Simulation summary

Nb-Co-Ni compound Nb2Co3Ni in P6_3/mmc, No. 194, no spin
functional: r2SCAN meta-GGA
mass density: 9.36 g/cm^3
cohesive energy: 5.30 eV/atom
Fermi-level density of states: 1.273 per eV per atom

CsFeO2 in I-42d
functional: r2SCAN+U
theoretical minimum direct band gap: 3.72 eV

EuB2O3F2 in P31m, No. 157
functional: r2SCAN meta-GGA
mass density: 5.46 g/cm^3
energy relative to competing phases: 36 meV/atom
cohesive energy: 6.20 eV/atom

europium platinum boride EuPt4B in P6/mmm, No. 191
functional: r2SCAN meta-GGA
maximum local magnetic moment: 6.68 μ_B
spontaneous magnetization: 0.79 T
abs((N_↑ − N_↓)/(N_↑ + N_↓)) at E_F: 64 %
min(E_non-FM) − E_FM: 5 meV per magnetic atom

bismuth cobaltite in Cc, No. 9
functional: r2SCAN+U
volume: 12.2 Å³/atom

NaH2P3O6F6 in C2/c, No. 15
functional: evGW0 from r2SCAN
evGW0 direct band gap: 10.89 eV

TlAgTeCl6 in P312, No. 149
functional: HSE06 hybrid DFT
theoretical energy gap: 2.98 eV

rubidium chromium chloride RbCrCl3 in P2_1/c, No. 14
functional: r2SCAN+U+rVV10
net spin moment: 0.00 μB per atom